Calculated properties

- MoO2Cl2 + SiH4 → MoO(SiH3)(OH)Cl2 (addition, gas phase): r2SCAN-D4//ωB97X-D3(BJ) (remark: not checked against measurements) reaction enthalpy at 298 K 55.3 kJ/mol